* C2SbSnTi4 (P-6m2), 121Sb Mössbauer effect: r²SCAN Sb IS vs. InSb 0.00 mm/s, Mössbauer quadrupole coupling of antimony 11.25 mm/s, zz component of the Sb electric-field-gradient tensor in its principal axis system -25.7 ×10²¹ V/m², η of the EFG at Sb 0.00
* LaSc4 (I4/m): r²SCAN magnitude of C_Q(Sc) 11.4 MHz, frequency of the uppermost Sc NQR line 2.43 MHz
* MnSe5Zn4 (Cm): HSE06 theoretical E_g 2.53 eV
* In2Se4Sr (I422): r2SCAN+rVV10 energy offset between the first and second valence bands 0.05 eV